LaCo2Sn2 (space group C2/m) / r2SCAN meta-GGA / La 5d partial density of states at the Fermi level per eV per La atom: 0.54 / La 4f partial density of states at the Fermi level per eV per La atom: 0.085 / Co 3d partial density of states at the Fermi level per eV per Co atom: 0.60 / Sn 5s partial density of states at the Fermi level per eV per Sn atom: 0.028 / Sn 5p partial density of states at the Fermi level per eV per Sn atom: 0.25
ZrTi2Pd9 (space group P4/mmm) / r2SCAN meta-GGA / ΔHf: -0.70 eV per atom
lanthanum gold telluride LaAu3Te3 (space group R-3) / r2SCAN+rVV10 / nearest-neighbour Au–Te distance: 2.64 Å / nearest-neighbour La–Te distance: 3.31 Å
V-W-Mo compound V5W4Mo (space group P4/mmm) / r2SCAN meta-GGA / calculated bandgap: 0.00 eV
NbVGaC (space group P-6m2) / r2SCAN meta-GGA / nearest-neighbour V–C distance: 2.03 Å / nearest-neighbour Nb–C distance: 2.18 Å / nearest-neighbour V–Ga distance: 2.70 Å / nearest-neighbour Nb–Ga distance: 2.83 Å
nickel chromium telluride NiCr2Te2 (space group Ibam) / r2SCAN+rVV10 / calculated band-gap energy (incl. SOC): 0.00 eV
Rb2CdI2Cl2 (space group Ama2) / r2SCAN+rVV10 / mean Bader charge on rubidium atoms: 0.85 e / mean Bader charge on cadmium atoms: 0.97 e / mean Bader charge on iodine atoms: -0.61 e / mean Bader charge on chlorine atoms: -0.73 e
Mn3Sn3Te2O16 (space group Cm) / r2SCAN+U / C44: 45.4 GPa / C55: 46.3 GPa / C66: 47.5 GPa / C15: 14.6 GPa / C25: 2.0 GPa / C35: 15.5 GPa
Ba2Cu7(AsO4)6 (space group P-1) / HSE06 hybrid DFT / max abs(m) in Cu atomic spheres: 0.78 μB
copper indium gallium selenide Cu2InGaSe4 (space group I-42m) / r2SCAN meta-GGA / bulk modulus B: 66 GPa
CuInS2 (space group Pna21) / r2SCAN meta-GGA / hole effective mass along [010]: 1.3 m_0 / effective mass of holes in the a direction: 1.4 m_0 / hole mass parallel to the c-axis: 1.6 m_0; vs measured: CuInS2 (roquesite, I-42d): hole mass 1.3 m_e (Hall effect)
C14H8N6O2 (space group P21/c) / r2SCAN+rVV10 / electron effective mass at 2° from the normal to the bc plane: 3.6 m_0 / electron effective mass along [010]: 12 m_0 / effective electron mass at 2° to the c direction: 16 m_0
La-Pd-Al compound La3Pd3Al8 (space group Immm) / r2SCAN meta-GGA / nearest-neighbour Pd–Al distance: 2.55 Å / nearest-neighbour La–Pd distance: 3.20 Å / nearest-neighbour La–Al distance: 3.22 Å
VBr2 (space group P-3m1) / r2SCAN+U+rVV10 / nearest-neighbour V–Br distance: 2.65 Å
Sr-Ag-Ga compound Sr6Ag2Ga (space group Fmmm) / r2SCAN meta-GGA / unscreened Drude plasma frequency ħω_p: 2.57 eV / minimum principal-axis bare plasma energy ħω_p,min: 1.96 eV / lowest plasmon frequency: 8.66 eV / localized surface plasmon resonance quality factor −ε1/ε2 at 633 nm: 1.2 / solar absorptance at zero transmittance: 36 % / daylight transmittance of a 10 nm film: 57 %
Zr4BiAs2P (space group P-6m2) / r2SCAN meta-GGA / ρλ along the worst axis: 63.5 ×10⁻¹⁶ Ω m²